Simulation summary

cubic AgK in Fm-3m by HSE06 => cell volume per atom 45 Å^3/atom
monoclinic WLiO2N in Cc by r²SCAN+rVV10 => lowest optical phonon frequency 147 cm-1, maximum phonon frequency ω_max at Γ (with NAC) 1106 cm-1, total bandwidth of hyperbolic dispersion 647 cm-1, ω_min of the polar optical modes 147 cm-1